Calculated properties

When LiIr3 [P63/mmc] (no spin) is calculated with r2SCAN, the density is 18.03 g/cm³, the cohesive energy is 5.70 eV/atom and the states at Fermi level is 1.179 per eV per atom.

When KTm₂Cu₃Se₅ [Cmcm] is calculated with r²SCAN+rVV10, the density is 6.71 g/cm³ and the energy above competing phases is 6 meV/atom.

We ran r2SCAN on Fe₄Al₃Ge [Pmmm] and found that its density is 6.12 g/cm³, its energy above competing phases is 64 meV/atom, its cohesive energy is 4.31 eV/atom and its states at Fermi level is 0.50 per eV per atom.

We ran r2SCAN on Sr₃TeO₄Br₂ [Amm2] and found that its density is 4.75 g/cm³, its energy above competing phases is -3 meV/atom and its cohesive energy is 4.62 eV/atom.

We ran r2SCAN on KCu₄S₃ [P4/mmm] and found that its density is 4.68 g/cm³, its energy above competing phases is 3 meV/atom, its cohesive energy is 3.68 eV/atom and its states at Fermi level is 0.42 per eV per atom. Experiment gives it a density of 4.565 g/cm³ (tetragonal, X-ray density).

We ran r2SCAN on Nb₂FeAl₃ [P6₃/mmc] and found that its density is 5.91 g/cm³, its energy above competing phases is -30 meV/atom, its cohesive energy is 5.13 eV/atom and its states at Fermi level is 0.34 per eV per atom.

When CaSbS₂Br [C2/m] is calculated with r²SCAN+rVV10, the density is 3.82 g/cm³, the energy above competing phases is 8 meV/atom and the cohesive energy is 3.87 eV/atom.

We ran r²SCAN+rVV10 on Ba3Y4O9 [R-3m] and found that its density is 5.55 g/cm³ and its cohesive energy is 6.60 eV/atom.

When In2AlP3 [Imm2] is calculated with r2SCAN, the density is 4.06 g/cm³, the energy above competing phases is 6 meV/atom and the cohesive energy is 3.59 eV/atom.

We ran r2SCAN on zinc blende carborundum and found that its density is 3.22 g/cm³ and its cohesive energy is 6.44 eV/atom. In experiments on it, the density is 3.16 g/cm³ (β) and the cohesive energy is 1185 kJ/mol (zinc blende).

We ran r²SCAN+rVV10 on yavapaiite-type BaTi(PO₄)₂ and found that its density is 3.82 g/cm³ and its cohesive energy is 6.10 eV/atom.

When ferroelectric lithium metatantalate [R3c] is calculated with r2SCAN, the density is 7.45 g/cm³, the energy above competing phases is -38 meV/atom and the cohesive energy is 6.56 eV/atom. Experimentally, it has a density of 7450 kg/m³ (single crystal, trigonal 3m).

We ran r2SCAN on Zr₄MnCu [I422] and found that its density is 6.81 g/cm³, its energy above competing phases is 55 meV/atom, its cohesive energy is 5.03 eV/atom and its states at Fermi level is 1.13 per eV per atom.

When Mn2Fe21B6 [Fm-3m] is calculated with r2SCAN, the density is 7.35 g/cm³, the energy above competing phases is 52 meV/atom, the cohesive energy is 5.00 eV/atom and the states at Fermi level is 0.69 per eV per atom.

When L10 NiPt [P4/mmm] is calculated with OFR2, the density is 16.32 g/cm³ and the states at Fermi level is 1.17 per eV per atom.

When Al₂VS₄ [P3̄m1] is calculated with r²SCAN+rVV10, the density is 2.77 g/cm³, the energy above competing phases is 15 meV/atom and the cohesive energy is 4.80 eV/atom.

We ran r²SCAN+rVV10 on Pt₅SnSi [P4/mmm] and found that its density is 16.90 g/cm³, its energy above competing phases is -13 meV/atom, its cohesive energy is 6.13 eV/atom and its states at Fermi level is 0.14 per eV per atom.

When tetragonal Rb₂KScF₆ is calculated with r2SCAN, the density is 3.38 g/cm³, the energy above competing phases is -14 meV/atom and the cohesive energy is 4.73 eV/atom.

When ThWB₄ [Cmmm] is calculated with r2SCAN, the density is 11.18 g/cm³, the energy above competing phases is -13 meV/atom, the cohesive energy is 7.00 eV/atom and the states at Fermi level is 0.33 per eV per atom. In the lab, ThWB4 (Cmmm) shows a density of 11.25 g/cm³ (X-ray density, X-ray diffraction).

When Sr2ZnTeO6 [C2/m] is calculated with r2SCAN, the density is 6.13 g/cm³, the energy above competing phases is 6 meV/atom and the cohesive energy is 4.67 eV/atom.

When Ba2ScO4 [I4/mmm] is calculated with r2SCAN, the density is 5.48 g/cm³, the energy above competing phases is 55 meV/atom, the cohesive energy is 5.77 eV/atom and the states at Fermi level is 0.61 per eV per atom.

When Sr₂HfRuO₆ [P2₁/c] is calculated with r2SCAN, the density is 7.10 g/cm³, the energy above competing phases is 7 meV/atom, the cohesive energy is 6.17 eV/atom and the states at Fermi level is 0.23 per eV per atom.

When Ti5VFe4 [P4/mmm] is calculated with r2SCAN, the density is 6.42 g/cm³, the energy above competing phases is 9 meV/atom, the cohesive energy is 4.85 eV/atom and the states at Fermi level is 0.46 per eV per atom.

When ScMn2Ga5 [I4/mmm] is calculated with r2SCAN, the density is 6.73 g/cm³, the energy above competing phases is 6 meV/atom, the cohesive energy is 3.45 eV/atom and the states at Fermi level is 0.30 per eV per atom.